{"formula": "ZrN", "sg": "Fm-3m", "case": "Ti in solid solution, chemical potentials bounded by the elemental phases or spontaneous vacancy formation, competing compounds not considered", "xc": "RPBE on r²SCAN geometries", "remark": "the same calculation in r2SCAN missed its lab check", "activation energy for Zr-vacancy-mediated diffusion at equilibrium under Zr-rich conditions, referenced to the most stable site [eV]": 5.55, "Q (V_Zr mechanism, equilibrium, N-rich, from the most stable site) [eV]": 3.58}